an extra Rh atom in fluorosilicate glass (SiOF) with 7% F, charge +3, Fermi level at mid-gap, mean over cells' lowest sites | r2SCAN+rVV10 on r2SCAN geometries (remark: not checked against measurements; the glass is a bond-switching model) | solution energy (against bulk Rh) 11.13 eV | solution energy (against a free Rh atom) 5.34 eV
Cu interstitial in a-MgSiO₃, +2 charge state, Fermi level at the middle of the gap, averaged over supercells using the most stable site in each | r²SCAN (remark: not checked against measurements; a learned potential made the glass; the glass settled further in some cells) | solution energy (against bulk Cu) 2.72 eV | solution energy (against a free Cu atom) -1.17 eV
dimolybdenum nitride (Mo₂N) [I4₁/amd, no. 141], point defect Mn_N, chemical-potential range limited by precipitation of the pure elements or by vacancies forming spontaneously, without other compounds as competing phases | r²SCAN (remark: not checked against measurements; the host's order may not be its lowest; the perfect host can distort, which makes this less sure) | solution energy (Mo-rich, Mn from bulk Mn) 4.45 eV | solution energy (N-rich, Mn from bulk Mn) 4.49 eV
IrAl [Pm-3m, no. 221], oxygen trapped by the iridium vacancy, O neighbouring 4 Al and 1 Ir, vacancy creation included, O from H₂O precursor giving off H₂, Ir removed to its elemental phase | RPBE on rescaled r2SCAN geometries (remark: not checked against measurements; the real crystal is probably full of vacancies, unlike this ideal one) | solution energy (without zero-point energy) 1.66 eV | solution energy (with zero-point energy from r2SCAN) 1.44 eV
one extra Ca atom in organosilicate glass (SiCOH) with a 1:1 methyl:Si ratio, +2 charge state, Fermi level at the middle of the gap, averaged over supercells using the most stable site in each | r²SCAN (remark: not checked against measurements; the glass is a bond-switching model) | solution energy (against bulk Ca) -0.70 eV | solution energy (against a free Ca atom) -2.81 eV
vitreous SiO₂, one HCl molecule, site of lowest insertion energy in one supercell, nearest atom of the unperturbed glass 3.21 Å from its center, tightest contact H–O 2.01 Å | PBE0-D3(BJ) on r2SCAN+rVV10 geometries (remark: not checked against measurements; a learned potential made the glass) | solution energy (from the free gas, negative if bound) -0.45 eV
carbon-doped oxide (SiCOH) with one CH3 for every three Si (amorphous Si₃₀C₁₀O₅₅H₃₀ model), one He atom, site of lowest insertion energy in one supercell, nearest atom of the unperturbed glass 2.74 Å from its center, tightest contact He–H 2.76 Å | r2SCAN on r2SCAN+rVV10 geometries (remark: not checked against measurements; the glass is a bond-switching model) | solution energy (from the free gas, negative if bound) 0.00 eV
phosphosilicate glass with one P to eight Si (modelled as Si32P4O74), one CH4 molecule, at one cell's lowest site, centred 2.77 Å from the nearest atom of the undisturbed glass, closest contact H to O 2.48 Å | rev-vdW-DF2 on r2SCAN+rVV10 geometries (remark: not checked against measurements; the glass is a bond-switching model) | solution energy (from the free gas, negative if bound) 0.00 eV
vitreous TiSi₂O₆, one H2 molecule, site of lowest insertion energy in one supercell, nearest atom of the unperturbed glass 2.84 Å from its center, tightest contact H–O 2.82 Å | r2SCAN+rVV10 (remark: not checked against measurements; a learned potential made the glass; bonds of the glass change; counted from a lower form of the glass) | solution energy (from the free gas, negative if bound) -0.14 eV | zero-point correction to the solution energy 0.05 eV
RuAl [Pm-3m], Mn on Al's site | optB86b-vdW on r2SCAN geometries (remark: not checked against measurements) | solution energy (against bulk Mn and bulk Al) 1.03 eV
porous organosilicate glass (SiCOH) with two methyl groups to three Si (modelled as Si27C18O45H54), one He atom, at one cell's lowest site, centred 3.29 Å from the nearest atom of the undisturbed glass, closest contact He to O 3.29 Å | r2SCAN on r2SCAN+rVV10 geometries (remark: not checked against measurements; the glass is a bond-switching model) | solution energy (from the free gas, negative if bound) 0.00 eV
pentatitanium trisilicide (Ti₅Si₃) [P6₃/mcm, no. 193], point defect Zn_Ti, lowest of the nonequivalent sites, elemental-reference or zero-vacancy-energy bounds for the rich limits, equilibrium with other compounds disregarded | r²SCAN (remark: not checked against measurements) | solution energy (Ti-rich, Zn from bulk Zn) 1.83 eV | solution energy (Si-rich, Zn from bulk Zn) 0.53 eV
Cu [Fm-3m], Ag on Cu's site | r²SCAN (remark: not checked against measurements) | solution energy (against bulk Ag) 0.56 eV
tetragonal TiAlN2 [I41/amd], Au replacing N, chemically ordered alloy | RPBE on r2SCAN geometries (remark: not checked against measurements) | solution energy (against bulk Au and N2) 8.77 eV
an extra Ni atom in amorphous Si3N4, charge 0, mean over cells' lowest sites | r2SCAN+rVV10 on r2SCAN geometries (remark: not checked against measurements; a learned potential made the glass; the guest binds to a flaw of the glass in some cells) | solution energy (against bulk Ni) 0.92 eV | solution energy (against a free Ni atom) -3.93 eV
an extra Zn atom in organosilicate glass (SiCOH) with CH2 as a quarter of its bridges, charge +2, Fermi level at mid-gap, mean over cells' lowest sites | r2SCAN+rVV10 on r2SCAN geometries (remark: not checked against measurements; the glass is a bond-switching model) | solution energy (against bulk Zn) 3.90 eV | solution energy (against a free Zn atom) 2.22 eV
Be interstitial in a-SiO₂, charge state 0, ground-state site in each structural model, averaged over models | r2SCAN+rVV10 on r2SCAN geometries (remark: not checked against measurements; a learned potential made the glass) | solution energy (against bulk Be) 0.22 eV | solution energy (against a free Be atom) -3.66 eV
titanium disilicide (TiSi₂) [Cmcm, no. 63], fluorine trapped by the titanium vacancy, F next to 1 Si, host Si displaced off the lattice sites, including the vacancy's formation, F taken from F2 gas, removed Ti referred to the pure element | PBEsol on rescaled r2SCAN geometries (remark: not checked against measurements) | solution energy (without zero-point energy) 1.53 eV | solution energy (with zero-point energy from r2SCAN) 1.56 eV
hydrogenated amorphous carbon (a-C:H) with 36% H (modelled as C96H54), one H2 molecule, at one cell's lowest site, centred 2.8 Å from the nearest atom of the undisturbed glass, closest contact H to H 2.56 Å | rev-vdW-DF2 on r2SCAN+rVV10 geometries (remark: not checked against measurements; the glass is a bond-switching model) | solution energy (from the free gas, negative if bound) -0.16 eV
palladium (Pd) [Fm-3m, no. 225], point defect Clᵢ, energetically favored site, chlorine surrounded by 6 Pd, supplied by HCl decomposition giving off H₂ | RPBE on rescaled r2SCAN geometries (remark: not checked against measurements; run without spin, though r2SCAN would give the crystal moments) | solution energy (without zero-point energy) 4.27 eV | solution energy (with zero-point energy from r2SCAN) 4.29 eV
niobium diboride (NbB₂) [P6/mmm, no. 191], point defect Cuᵢ | r²SCAN (remark: not checked against measurements; the ideal crystal is unstable in this method; it pushes an atom of B off its site) | solution energy (against bulk Cu) 6.04 eV
MoN [Pnma], Ag replacing N | PBEsol on r2SCAN geometries (remark: not checked against measurements; the perfect host can distort, which makes this less sure) | solution energy (against bulk Ag and N2) 7.52 eV
zirconium nitride (ZrN) [Fm-3m, no. 225], point defect Ruᵢ | r²SCAN (remark: not checked against measurements) | solution energy (against bulk Ru) 8.51 eV
ditantalum nitride (Ta₂N) [P-31m, no. 162], point defect W_Ta | PBEsol on r2SCAN geometries (remark: not checked against measurements) | solution energy (against bulk W and bulk Ta) 1.27 eV